a free-standing (010) film of 6 cation layers cut from monoclinic (P21/c) Hf0.5Zr0.5O2, Hf and Zr in alternate planes, with 1 × (O replaced by NH) on each face per 27 Å² cell
functional: HSE06 on r2SCAN+rVV10 geometries
remark: this method missed its lab check; sensitive to the arrangement of H; the k-mesh can miss a band edge
ionisation energy from the bulk band edge (mean of both faces): 7.76 eV

substrate-free HfO2 film with a thickness of 3 cation layers, cut parallel to the (001) plane of the polar Pca21 crystal, polar axis [001], coverage of 2 H2O per 26 Å² on each face, with 1 H⁺ per 26 Å² shifted from the positive face to the negative face
functional: HSE06 on r2SCAN+rVV10 geometries
remark: this method missed its lab check; sensitive to the arrangement of H; the k-mesh can miss a band edge
bulk-referenced ionization potential of the positively polarized surface: 6.89 eV
IE from the bulk valence band edge (P⁻ face): 6.35 eV

substrate-free ZrO2 film with a thickness of 6 cation layers, cut parallel to the (010) plane of the polar Pca21 crystal, polarization along c, NH3 adsorbed on both sides, 2 per side per 27 Å² surface cell
functional: one-shot HSE06 on r2SCAN+rVV10 orbitals and geometries
remark: not checked against measurements; sensitive to the arrangement of H; the k-mesh can miss a band edge
two-surface average ionization energy (IE): 5.58 eV
electron affinity E_vac − E_C (avg. of both sides): 0.43 eV
calculated energy gap (counting any surface states): 5.14 eV